First-principles data

When a ScPt contact to 6H-SiC(0001̄) is calculated with r2SCAN, the areal energy density of the interface is 1.46 J/m².